Calculated properties

Calculations on La$_{4}$NbN$_{5}$ (space group I4) with r2SCAN meta-GGA yield a K$_{0}$ of 122 GPa.